Simulation summary

Compound  Symmetry  Case  Theory  Remark  Result  experimental value
Co3Fe  Pm-3m  -  PBEsol  -  cell length a 3.483 Å; calculated density 9.141 g cm⁻³; average nearest-neighbour interatomic distance 2.463 Å; shortest interatomic distance d<sub>min</sub> 2.463 Å  -
rock-salt sodium bromide(110) surface  Fm-3m  t<sub>film</sub> = 4.2 Å  PBEsol  -  γ<sub>surf</sub> 0.25 J/m2  NaBr (Fm-3m): surface energy = 0.178 J/m² ((001) face, extrapolated to 0 K, cleavage or contact angle)
diamond (carbon)  -  (110) slab, d<sub>slab</sub> = 8.8 Å, hydrogen termination  PBE0@PBE  -  electron affinity χ 0.54 eV  -
zinc-blende SiGe  -  -  LDA  -  K<sub>0</sub> 81 GPa  -
SnZrSi<sub>2</sub>SO<sub>7</sub>  Cm  -  PBE  -  hole eff. mass (directional harmonic avg.) 1.382 m_e; ΔE<sub>mix</sub> vs. Cm Zr<sub>2</sub>Si<sub>2</sub>SO<sub>7</sub> and Cm Sn<sub>2</sub>Si<sub>2</sub>SO<sub>7</sub> -28.81 meV per atom  -
SnGeO4  Cmmm  neutral Sn vacancy, 24-atom cell, from the pure elements  SevenNet-l3i5 (machine-learned potential)  -  E<sub>f</sub> 10.47 eV  -
AlGa<sub>3</sub>In<sub>2</sub>As<sub>6</sub>  Cm  -  PBEsol  -  E<sub>f</sub> -0.26 eV per atom  -
GeSi<sub>2</sub>C<sub>2</sub>Sn  P3m1  neutral silicon-on-tin antisite defect (Si<sub>Sn</sub>) (site 2 of 2), 36-atom supercell, referenced to the pure elements  LDA  doubtful: it includes the strain energy of another functional's geometry  E<sub>f</sub> -1.53 eV  -
HfNi2GaAs  I4mm  (100) surface, 5.7 Å film  PBE  -  average nearest-neighbour interatomic distance 2.410 Å; film thickness (nucleus to nucleus) 4.774 Å; shortest interatomic distance d<sub>min</sub> 2.247 Å  -
CrB-type niobium monoboride  -  carbon replacing boron (C<sub>B</sub>), 1 in every 14 substituted  PBE  doubtful: it includes the strain energy of another functional's geometry  energy of substitution 1.65 eV  -
SnTiSe<sub>4</sub>(110) surface  Imma  t<sub>film</sub> = 5.2 Å  PET-OMAD-S (machine-learned potential)  -  γ<sub>surf</sub> 0.29 J/m2  -
Ge2STe  Cm  (010) surface, 8.1 Å film  optB88-vdW  -  calculated bandgap energy 0.95 eV  -